Calculated properties

Task: estimate the HSE06 result for U₄SbPN₄ (Cmmm, #65) (remark: doubtful: it includes the strain energy of another functional's geometry).
Answer: excess enthalpy over a mechanical mixture of I4/mmm U₂SbN₂ and I4/mmm U₂PN₂ -72.86 meV atom⁻¹